DFT results

## Ge$_{2}$S in Cmcm, no. 63
HSE06 with spin-orbit coupling results
inversion energy by HSE06 (negative if inverted): 0.15 eV
band gap by HSE06 with spin-orbit coupling: 0.15 eV
topological band gap by HSE06: 0.00 eV

## MgMnO$_{3}$ ilmenite
r²SCAN+U results
volume: 9.7 Å³ per atom

## delafossite CuGaO$_{2}$ in R-3m, no. 166
a fit to the RPA's screening (on r²SCAN's bands) results
inverse range of the screening: 1.41 Å⁻¹

## Ti$_{3}$Ge$_{2}$ in P4/mbm, no. 127
DFT (r2SCAN) results
formation energy: -0.70 eV per atom

## Sr$_{8}$PdN$_{4}$ in R-3m, no. 166
r²SCAN+rVV10 results
formation energy: -0.69 eV per atom

## 3C-SiC in F-43m
hybrid DFT (HSE06) results
calculated least direct gap: 5.73 eV
observed: smallest direct gap 6.0 eV (cubic, 300 K)

## La$_{5}$Te$_{7}$ in C2/m, no. 12
DFT (r2SCAN) results
calculated band gap: 0.00 eV

## wurtzite GaP
DFT (r2SCAN) results
magnetic moment: 0.00 μB per atom

## Ba$_{2}$MnS$_{3}$ in Pnma, no. 62
r²SCAN with the gap of HSE06, with independent particles results
film's extinction coefficient k at 248 nm: 0.87
film's refractive index n at 248 nm: 2.64

## CdBeSi$_{2}$N$_{4}$ in I-4, no. 82, (110)-oriented surface
DFT (r2SCAN) results
surface energy: 1.96 J/m²

## Ba$_{2}$Ga$_{3}$Sn in Pmm2, no. 25, (013)-oriented surface
DFT (r2SCAN) results
surface energy: 0.70 J/m²

## HfO2 in Pbcn
DFT (r2SCAN) results
magnetic moment: 0.00 μB per atom